Simulation summary

1. CsRb (Pm-3m): GGA-PBE lattice constant a 5.898 Å, density 1.767 g/cm³, mean distance to the nearest neighbour 5.108 Å, shortest distance between two atoms 5.108 Å
2. Al3PAsSb (P3m1), Sn substituting for P, 1 in 4: r2SCAN meta-GGA lattice constant a 4.104 Å, lattice constant c 10.21 Å, mean distance from the doped site to its 4 nearest neighbours 2.598 Å, change in volume per atom 2.908 %